Computed values

At the DFT (r2SCAN) level, SrPtGa2Si (strontium platinum gallium silicide) (space group I4mm) shows an electronic DOS in a window of about ±0.2 eV centered on the Fermi energy of 0.382 states/eV per atom, an isotropically averaged Drude plasma energy of 5.451 eV, an ωp (basal plane) of 5.505 eV, a free-carrier plasma energy in the c direction of 5.340 eV, a ρ0λ averaged over transport directions of 13.00 10⁻¹⁶ Ω m² and a (ρλ)_ab of 12.38 10⁻¹⁶ Ω m².

According to DFT (r2SCAN), Mg2HgZnS4 (space group R3m) has a lowest zone-center optical phonon frequency (negative if imaginary) of 26.93 cm⁻¹ and a basal-plane (⊥ c) lattice thermal conductivity at T = 300 K of 5.194 W/m·K.

At the hybrid DFT (HSE06) level, Ga3AlP2Sb2 (space group R3m) shows a calculated bandgap energy of 0.29 eV.

At the rVV10 level, GeBi4Te7 (space group P-3m1) (biaxially strained by -3% in the (0001) plane, cell otherwise fixed) shows a lowest zone-center optical phonon frequency (negative if imaginary) of 19.91 cm⁻¹.

According to DFT (PBEsol), CdMgZnSSe2 (space group Cc) has a calculated bandgap energy of 1.54 eV.

According to DFT (PBEsol), intermetallic LaCuGa2 (space group R-3m) (with the lattice vectors of LaAuGa2) has a lowest zone-center optical phonon frequency (negative if imaginary) of 87.21 cm⁻¹.

According to DFT (r2SCAN), Ga2C (gallium carbide) (space group P-3m1) has a volume per atom of 12.9 Å3/atom.

According to PET-OMat-S (machine-learned potential), intermetallic PdAuCoSn2 (space group P3m1) (remark: without LO-TO splitting) has an ω_max(Γ) of 203 cm⁻¹.

At the HSEsol level, Ba6CoNi2Ge3 (space group Cm) shows an electronic DOS in a window of about ±0.4 eV centered on the Fermi energy of 0.497 states/eV per atom and a spin polarisation near the Fermi level of -0.79 %.

According to DFT (PBEsol), CsNa2SbSe4 (space group I-42m) has a bulk modulus B0 of 18 GPa.

According to DFT (r2SCAN), intermetallic LaHfIr2 (space group P4/mmm) has a resistivity ρ at 300 K of 39.7 micro-ohm cm.

According to PET-OMat-S (machine-learned potential), Na2HgSiSe4 (space group I-42m) has a single-crystal elastic constant C44 of 9.02 GPa, a ν (Hill average) of 0.318, a longitudinal wave velocity of the polycrystalline aggregate of 2.795 km s⁻¹, a shear sound speed (polycrystalline) of 1.445 km s⁻¹ and a Debye temperature from elastic constants of 164.7 K.